{"formula": "Al6Ge5", "sg": "R-3c", "xc": "Boltzmann equation in the hybrid HSE06", "relative coherence contribution to the lattice thermal conductivity at 300 K (BTE, HSE06) [%]": 4.34, "anisotropy factor κ_lat(max)/κ_lat(min) at T = 300 K from the BTE with the HSE06 hybrid functional": 1.14, "lowest principal lattice thermal conductivity (LTC) at 300 K from an HSE06 phonon BTE calculation [W/(m K)]": 6.09, "mean relative phonon linewidth at 300 K (BTE, HSE06) [%]": 1.95, "direction-averaged lattice thermal conductivity κ_lat at 300 K from the HSE06 phonon BTE [W/(m K)]": 6.37, "κ_l,avg (HSE06, T = 300 K, grain size 20 nm) [W/(m K)]": 1.5}
{"formula": "TlHoTe2", "sg": "R-3m", "xc": "Boltzmann equation in the hybrid HSE06", "relative coherence contribution to the lattice thermal conductivity at 300 K (BTE, HSE06) [%]": 8.42, "anisotropy factor κ_lat(max)/κ_lat(min) at T = 300 K from the BTE with the HSE06 hybrid functional": 1.44, "lowest principal lattice thermal conductivity (LTC) at 300 K from an HSE06 phonon BTE calculation [W/(m K)]": 0.63, "mean relative phonon linewidth at 300 K (BTE, HSE06) [%]": 3.68, "average lattice thermal conductivity at 300 K (HSE06) [W/(m K)]": 0.811}
{"formula": "La3GaO6", "sg": "Cmc21", "xc": "Boltzmann equation in the hybrid HSE06", "relative coherence contribution to the lattice thermal conductivity at 300 K (BTE, HSE06) [%]": 14.00, "ratio of the largest to the smallest principal lattice thermal conductivity at 300 K calculated with the HSE06 hybrid functional": 1.73, "lowest principal lattice thermal conductivity κ_lat at T = 300 K with the HSE06 hybrid functional [W/(m K)]": 2.06, "HSE06 average phonon linewidth-to-frequency ratio at 300 K [%]": 2.8, "direction-averaged lattice thermal conductivity κ_lat at 300 K from the HSE06 phonon BTE [W/(m K)]": 2.73}
{"formula": "CuInSeS", "sg": "I2_12_12_1", "xc": "Boltzmann equation in the hybrid HSE06", "relative coherence contribution to the lattice thermal conductivity at 300 K (BTE, HSE06) [%]": 1.89, "anisotropy factor κ_lat(max)/κ_lat(min) at T = 300 K from the BTE with the HSE06 hybrid functional": 1.07, "lowest principal lattice thermal conductivity (LTC) at 300 K from an HSE06 phonon BTE calculation [W/(m K)]": 5.49, "mean relative phonon linewidth at 300 K (BTE, HSE06) [%]": 2.82, "average lattice thermal conductivity at 300 K (HSE06) [W/(m K)]": 5.7}
{"formula": "Sc4Zr3O12 (scandium zirconate)", "sg": "P-1", "xc": "Boltzmann equation in the hybrid HSE06", "relative coherence contribution to the lattice thermal conductivity at 300 K (BTE, HSE06) [%]": 28.76, "anisotropy factor κ_lat(max)/κ_lat(min) at T = 300 K from the BTE with the HSE06 hybrid functional": 1.29, "lowest principal lattice thermal conductivity (LTC) at 300 K from an HSE06 phonon BTE calculation [W/(m K)]": 3.09, "mean relative phonon linewidth at 300 K (BTE, HSE06) [%]": 3.54, "average lattice thermal conductivity at 300 K (HSE06) [W/(m K)]": 3.45}
{"formula": "Sc3BO6", "sg": "Cmc2_1", "xc": "Boltzmann equation in the hybrid HSE06", "relative coherence contribution to the lattice thermal conductivity at 300 K (BTE, HSE06) [%]": 12.15, "mean relative phonon linewidth at 300 K (BTE, HSE06) [%]": 1.89, "average lattice thermal conductivity at 300 K (HSE06) [W/(m K)]": 5.33}
{"formula": "Lu2ZrO5", "sg": "Cmcm", "xc": "Boltzmann equation in the hybrid HSE06", "relative coherence contribution to the lattice thermal conductivity at 300 K (BTE, HSE06) [%]": 2.00, "anisotropy factor κ_lat(max)/κ_lat(min) at T = 300 K from the BTE with the HSE06 hybrid functional": 1.56, "lowest principal lattice thermal conductivity κ_lat at T = 300 K with the HSE06 hybrid functional [W/(m K)]": 9.09, "mean relative phonon linewidth at 300 K (BTE, HSE06) [%]": 1.70, "direction-averaged lattice thermal conductivity κ_lat at 300 K from the HSE06 phonon BTE [W/(m K)]": 12.05}
{"formula": "BaCu2SnSe4 (BCTSe)", "sg": "P3_121", "xc": "Boltzmann equation in the hybrid HSE06", "relative coherence contribution to the lattice thermal conductivity at 300 K (BTE, HSE06) [%]": 19.85, "anisotropy factor κ_lat(max)/κ_lat(min) at T = 300 K from the BTE with the HSE06 hybrid functional": 1.01, "lowest principal lattice thermal conductivity (LTC) at 300 K from an HSE06 phonon BTE calculation [W/(m K)]": 0.93, "mean relative phonon linewidth at 300 K (BTE, HSE06) [%]": 5.83, "average lattice thermal conductivity at 300 K (HSE06) [W/(m K)]": 0.932}
{"formula": "Ag2CdZn3In2S8", "sg": "P1", "xc": "Boltzmann equation in the hybrid HSE06", "relative coherence contribution to the lattice thermal conductivity at 300 K (BTE, HSE06) [%]": 2.96, "ratio of the largest to the smallest principal lattice thermal conductivity at 300 K calculated with the HSE06 hybrid functional": 1.17, "lowest principal lattice thermal conductivity κ_lat at T = 300 K with the HSE06 hybrid functional [W/(m K)]": 3.65, "HSE06 average phonon linewidth-to-frequency ratio at 300 K [%]": 1.7, "direction-averaged lattice thermal conductivity κ_lat at 300 K from the HSE06 phonon BTE [W/(m K)]": 3.89}
{"formula": "Rb2InGe4As7", "sg": "Cm", "xc": "Boltzmann equation in the hybrid HSE06", "relative coherence contribution to the lattice thermal conductivity at 300 K (BTE, HSE06) [%]": 5.79, "mean relative phonon linewidth at 300 K (BTE, HSE06) [%]": 1.65}
{"formula": "Sc2GeTe4", "sg": "C2/m", "xc": "Boltzmann equation in the hybrid HSE06", "relative coherence contribution to the lattice thermal conductivity at 300 K (BTE, HSE06) [%]": 21.82, "anisotropy factor κ_lat(max)/κ_lat(min) at T = 300 K from the BTE with the HSE06 hybrid functional": 1.34, "lowest principal lattice thermal conductivity κ_lat at T = 300 K with the HSE06 hybrid functional [W/(m K)]": 0.78, "mean relative phonon linewidth at 300 K (BTE, HSE06) [%]": 6.59, "direction-averaged lattice thermal conductivity κ_lat at 300 K from the HSE06 phonon BTE [W/(m K)]": 0.89}
{"formula": "Sr3GeN3", "sg": "R-3", "xc": "Boltzmann equation in the hybrid HSE06", "relative coherence contribution to the lattice thermal conductivity at 300 K (BTE, HSE06) [%]": 5.18, "anisotropy factor κ_lat(max)/κ_lat(min) at T = 300 K from the BTE with the HSE06 hybrid functional": 1.14, "lowest principal lattice thermal conductivity κ_lat at T = 300 K with the HSE06 hybrid functional [W/(m K)]": 4.29, "mean relative phonon linewidth at 300 K (BTE, HSE06) [%]": 2.05, "direction-averaged lattice thermal conductivity κ_lat at 300 K from the HSE06 phonon BTE [W/(m K)]": 4.69}
{"formula": "MgCN2 (magnesium carbodiimide)", "sg": "R-3m", "xc": "Boltzmann equation in the hybrid HSE06", "relative coherence contribution to the lattice thermal conductivity at 300 K (BTE, HSE06) [%]": 1.19, "anisotropy factor κ_lat(max)/κ_lat(min) at T = 300 K from the BTE with the HSE06 hybrid functional": 1.31, "lowest principal lattice thermal conductivity (LTC) at 300 K from an HSE06 phonon BTE calculation [W/(m K)]": 19.80, "mean relative phonon linewidth at 300 K (BTE, HSE06) [%]": 1.18, "average lattice thermal conductivity at 300 K (HSE06) [W/(m K)]": 21.8}
{"formula": "Y3InO6", "sg": "R-3", "xc": "Boltzmann equation in the hybrid HSE06", "relative coherence contribution to the lattice thermal conductivity at 300 K (BTE, HSE06) [%]": 4.78, "anisotropy factor κ_lat(max)/κ_lat(min) at T = 300 K from the BTE with the HSE06 hybrid functional": 1.06, "lowest principal lattice thermal conductivity (LTC) at 300 K from an HSE06 phonon BTE calculation [W/(m K)]": 11.32, "mean relative phonon linewidth at 300 K (BTE, HSE06) [%]": 1.59, "average lattice thermal conductivity at 300 K (HSE06) [W/(m K)]": 11.78}
{"formula": "double perovskite Sr2NiUO6", "xc": "Boltzmann equation in the hybrid HSE06", "relative coherence contribution to the lattice thermal conductivity at 300 K (BTE, HSE06) [%]": 14.88, "HSE06 average phonon linewidth-to-frequency ratio at 300 K [%]": 3.4}
{"formula": "NiPdF6", "sg": "R-3", "xc": "Boltzmann equation in the hybrid HSE06", "relative coherence contribution to the lattice thermal conductivity at 300 K (BTE, HSE06) [%]": 2.56, "mean relative phonon linewidth at 300 K (BTE, HSE06) [%]": 2.23}
{"formula": "Ca3Al2O6 (C3A)", "sg": "I4/mmm", "xc": "Boltzmann equation in the hybrid HSE06", "relative coherence contribution to the lattice thermal conductivity at 300 K (BTE, HSE06) [%]": 12.33, "anisotropy factor κ_lat(max)/κ_lat(min) at T = 300 K from the BTE with the HSE06 hybrid functional": 1.83, "lowest principal lattice thermal conductivity (LTC) at 300 K from an HSE06 phonon BTE calculation [W/(m K)]": 4.30, "HSE06 average phonon linewidth-to-frequency ratio at 300 K [%]": 2.8, "direction-averaged lattice thermal conductivity κ_lat at 300 K from the HSE06 phonon BTE [W/(m K)]": 6.69}
{"formula": "spinel zinc indate", "xc": "Boltzmann equation in the hybrid HSE06", "relative coherence contribution to the lattice thermal conductivity at 300 K (BTE, HSE06) [%]": 2.57, "anisotropy factor κ_lat(max)/κ_lat(min) at T = 300 K from the BTE with the HSE06 hybrid functional": 1.00, "lowest principal lattice thermal conductivity (LTC) at 300 K from an HSE06 phonon BTE calculation [W/(m K)]": 17.09, "mean relative phonon linewidth at 300 K (BTE, HSE06) [%]": 1.61, "average lattice thermal conductivity at 300 K (HSE06) [W/(m K)]": 17.1}
{"formula": "delta-Y2S3", "sg": "P21/m", "xc": "Boltzmann equation in the hybrid HSE06", "relative coherence contribution to the lattice thermal conductivity at 300 K (BTE, HSE06) [%]": 10.47, "ratio of the largest to the smallest principal lattice thermal conductivity at 300 K calculated with the HSE06 hybrid functional": 1.82, "lowest principal lattice thermal conductivity κ_lat at T = 300 K with the HSE06 hybrid functional [W/(m K)]": 2.27, "HSE06 average phonon linewidth-to-frequency ratio at 300 K [%]": 1.8, "direction-averaged lattice thermal conductivity κ_lat at 300 K from the HSE06 phonon BTE [W/(m K)]": 3.05}
{"formula": "Ca11Fe2N10", "sg": "Cm", "xc": "Boltzmann equation in the hybrid HSE06", "relative coherence contribution to the lattice thermal conductivity at 300 K (BTE, HSE06) [%]": 17.83, "mean relative phonon linewidth at 300 K (BTE, HSE06) [%]": 2.41}
{"formula": "LaSiBO5 stillwellite", "sg": "P3_121", "xc": "Boltzmann equation in the hybrid HSE06", "relative coherence contribution to the lattice thermal conductivity at 300 K (BTE, HSE06) [%]": 8.81, "anisotropy factor κ_lat(max)/κ_lat(min) at T = 300 K from the BTE with the HSE06 hybrid functional": 1.75, "lowest principal lattice thermal conductivity (LTC) at 300 K from an HSE06 phonon BTE calculation [W/(m K)]": 3.39, "HSE06 average phonon linewidth-to-frequency ratio at 300 K [%]": 1.6, "direction-averaged lattice thermal conductivity κ_lat at 300 K from the HSE06 phonon BTE [W/(m K)]": 4.24}
{"formula": "BeGeAsP", "sg": "Cc", "xc": "Boltzmann equation in the hybrid HSE06", "relative coherence contribution to the lattice thermal conductivity at 300 K (BTE, HSE06) [%]": 0.09, "anisotropy factor κ_lat(max)/κ_lat(min) at T = 300 K from the BTE with the HSE06 hybrid functional": 1.10, "lowest principal lattice thermal conductivity (LTC) at 300 K from an HSE06 phonon BTE calculation [W/(m K)]": 50.37, "mean relative phonon linewidth at 300 K (BTE, HSE06) [%]": 0.27, "average lattice thermal conductivity at 300 K (HSE06) [W/(m K)]": 52.3}
{"formula": "Sc7Au2Te2", "sg": "Imm2", "xc": "Boltzmann equation in the hybrid HSE06", "relative coherence contribution to the lattice thermal conductivity at 300 K (BTE, HSE06) [%]": 5.65, "HSE06 average phonon linewidth-to-frequency ratio at 300 K [%]": 2.1}
{"formula": "ordered Mg0.6Hg0.4Se", "sg": "I-4m2", "xc": "Boltzmann equation in the hybrid HSE06", "relative coherence contribution to the lattice thermal conductivity at 300 K (BTE, HSE06) [%]": 6.00, "anisotropy factor κ_lat(max)/κ_lat(min) at T = 300 K from the BTE with the HSE06 hybrid functional": 2.26, "lowest principal lattice thermal conductivity (LTC) at 300 K from an HSE06 phonon BTE calculation [W/(m K)]": 1.00, "mean relative phonon linewidth at 300 K (BTE, HSE06) [%]": 3.30, "average lattice thermal conductivity at 300 K (HSE06) [W/(m K)]": 1.84}
{"formula": "BaSn2P2", "sg": "R-3m", "xc": "Boltzmann equation in the hybrid HSE06+D3", "relative coherence contribution to the lattice thermal conductivity at 300 K (BTE, HSE06) [%]": 1.18, "mean relative phonon linewidth at 300 K (BTE, HSE06) [%]": 0.59}
{"formula": "Ga2AlN3", "sg": "Imm2", "xc": "Boltzmann equation in the hybrid HSE06", "relative coherence contribution to the lattice thermal conductivity at 300 K (BTE, HSE06) [%]": 0.08, "anisotropy factor κ_lat(max)/κ_lat(min) at T = 300 K from the BTE with the HSE06 hybrid functional": 1.32, "lowest principal lattice thermal conductivity (LTC) at 300 K from an HSE06 phonon BTE calculation [W/(m K)]": 115.28, "mean relative phonon linewidth at 300 K (BTE, HSE06) [%]": 0.33, "average lattice thermal conductivity at 300 K (HSE06) [W/(m K)]": 128.6}
{"formula": "Ca5Sb2Te2", "sg": "Cmce", "xc": "Boltzmann equation in the hybrid HSE06", "relative coherence contribution to the lattice thermal conductivity at 300 K (BTE, HSE06) [%]": 22.45, "ratio of the largest to the smallest principal lattice thermal conductivity at 300 K calculated with the HSE06 hybrid functional": 1.18, "lowest principal lattice thermal conductivity κ_lat at T = 300 K with the HSE06 hybrid functional [W/(m K)]": 0.79, "HSE06 average phonon linewidth-to-frequency ratio at 300 K [%]": 3.8, "direction-averaged lattice thermal conductivity κ_lat at 300 K from the HSE06 phonon BTE [W/(m K)]": 0.88}
{"formula": "Hf2AlN MAX phase", "xc": "Boltzmann equation in the hybrid HSE06", "relative coherence contribution to the lattice thermal conductivity at 300 K (BTE, HSE06) [%]": 0.18, "mean relative phonon linewidth at 300 K (BTE, HSE06) [%]": 0.54}
{"formula": "HfNF", "sg": "P2_1/c", "xc": "Boltzmann equation in the hybrid HSE06", "relative coherence contribution to the lattice thermal conductivity at 300 K (BTE, HSE06) [%]": 10.52, "anisotropy factor κ_lat(max)/κ_lat(min) at T = 300 K from the BTE with the HSE06 hybrid functional": 2.63, "lowest principal lattice thermal conductivity (LTC) at 300 K from an HSE06 phonon BTE calculation [W/(m K)]": 2.42, "mean relative phonon linewidth at 300 K (BTE, HSE06) [%]": 3.44, "average lattice thermal conductivity at 300 K (HSE06) [W/(m K)]": 4.62}
{"formula": "ZnZrNb2O8", "sg": "P2", "xc": "Boltzmann equation in the hybrid HSE06", "relative coherence contribution to the lattice thermal conductivity at 300 K (BTE, HSE06) [%]": 16.15, "anisotropy factor κ_lat(max)/κ_lat(min) at T = 300 K from the BTE with the HSE06 hybrid functional": 2.01, "lowest principal lattice thermal conductivity (LTC) at 300 K from an HSE06 phonon BTE calculation [W/(m K)]": 2.22, "mean relative phonon linewidth at 300 K (BTE, HSE06) [%]": 3.11, "direction-averaged lattice thermal conductivity κ_lat at 300 K from the HSE06 phonon BTE [W/(m K)]": 3.37, "κ_l,avg (HSE06, T = 300 K, grain size 20 nm) [W/(m K)]": 2.1}
{"formula": "Cu2Al2TeS3", "sg": "C2", "xc": "Boltzmann equation in the hybrid HSE06", "relative coherence contribution to the lattice thermal conductivity at 300 K (BTE, HSE06) [%]": 2.73, "anisotropy factor κ_lat(max)/κ_lat(min) at T = 300 K from the BTE with the HSE06 hybrid functional": 1.29, "lowest principal lattice thermal conductivity (LTC) at 300 K from an HSE06 phonon BTE calculation [W/(m K)]": 3.86, "mean relative phonon linewidth at 300 K (BTE, HSE06) [%]": 3.64, "average lattice thermal conductivity at 300 K (HSE06) [W/(m K)]": 4.51}
{"formula": "Sc2CuSe", "sg": "Cmcm", "xc": "Boltzmann equation in the hybrid HSE06", "relative coherence contribution to the lattice thermal conductivity at 300 K (BTE, HSE06) [%]": 4.64, "HSE06 average phonon linewidth-to-frequency ratio at 300 K [%]": 1.3}